{"formula": "ordered ZnSe0.5Te0.5", "sg": "P-4m2, No. 115", "case": "+1% equibiaxial strain in (100), other strain components zero", "xc": "PBEsol", "calculated smallest direct gap [eV]": 0.810, "measured": "unstrained ZnSe0.5Te0.5 (alloy, F-43m): band gap 2.12 eV"}